DFT results

With r2SCAN meta-GGA, we obtain for rhombohedral CP<sub>3</sub>S<sub>3</sub>Y<sub>8</sub> (R-3m) a color coordinate L* of 53, a CIELAB a* (+ red, − green) of -4, a colour coordinate b* of -7 and a CIELAB chroma C* of 8.
Calculations on Hf3PdPt2ZnIn2 (Amm2) with r2SCAN meta-GGA yield a B<sub>0</sub> of 153 GPa.